DFT results

DFT-r2SCAN gives tetragonal GaPdSrSi2 (#119) a shear elastic modulus of 42.8 GPa, a Young's modulus of elasticity of 111 GPa, a Poisson's ratio ν of 0.30, a density of 5.68 g/cm^3, a bulk modulus of 89.8 GPa and a universal anisotropy index A^U of 0.09.
r²SCAN+rVV10 gives tetragonal Sr2As (#139) a shear elastic modulus of 25.8 GPa, a Young's modulus of elasticity of 62.0 GPa, a Poisson's ratio ν of 0.20, a density of 4.29 g/cm^3, a bulk modulus of 34.0 GPa and a universal anisotropy index A^U of 0.28.
DFT-r2SCAN predicts that tetragonal Sn4CrMg (#140) has a shear elastic modulus of 26.3 GPa, a Young's modulus of elasticity of 67.5 GPa, a Poisson's ratio ν of 0.28, a density of 6.56 g/cm^3, a bulk modulus of 51.9 GPa and a universal anisotropy index A^U of 0.21.
r²SCAN+rVV10 predicts that monoclinic Nb3Tl2Br9 (#12) has a shear elastic modulus of 7.1 GPa, a Young's modulus of elasticity of 19.1 GPa, a Poisson's ratio ν of 0.35, a density of 5.82 g/cm^3, a bulk modulus of 21.0 GPa and a universal anisotropy index A^U of 3.3.